Simulation summary

| Compound | Space group | Method | Result |
|---|---|---|---|
| V4Ge2CN | #164 | DFT-r2SCAN | colour CIELAB (L*) 77; colour CIELAB (a*) 1; colour CIELAB (b*) 6; colour CIELAB (C*) 6 |
| chalconatronite (Na2Cu(CO3)2·3H2O) | - | r2SCAN+U+rVV10 | electrons per atom (filled shells, O 2p) 4.9; band centre from the valence band top (filled shells, O 2p) -3.80 eV |
| Y4Rh2In5 | #10 | DFT-r2SCAN | mean Bader charge (Y) 1.58 e; mean Bader charge (Rh) -1.59 e; mean Bader charge (In) -0.63 e |
| PbMgCo2F8 | #10 | r2SCAN+U | distance to the next valence band of its spin 0.20 eV |
| Sr2RuGa3 | #194 | DFT-r2SCAN | mean interband ε2 from 800 to 2500 nm 28 |
| Ca2SeS | #123 | DFT-r2SCAN | field gradient Vzz (Se) 0.034 ×10²¹ V/m²; field gradient's asymmetry (Se) 0.00; field gradient Vzz (S) -0.017 ×10²¹ V/m²; field gradient's asymmetry (S) 0.00; quadrupole coupling size (S) 0.028 MHz; highest NQR line (S) 0.014 MHz |
| HfTiMnIn | P4mm | DFT-r2SCAN | energy of formation -0.2 eV per atom |
| tilasite (CaMg(AsO4)F) | - | DFT-r2SCAN | gap slope with pressure 52.9 meV/GPa; theoretical gap slope with log volume -4.82 eV; theoretical least direct gap slope with log volume -4.82 eV; hydrostatic bulk modulus 91.2 GPa |